DFT results

Ba2Ga3Sn intermetallic [No. 25] | r²SCAN | mean Bader charge (Ba): 1.24 e | mean Bader charge (Ga): -0.55 e | mean Bader charge (Sn): -0.82 e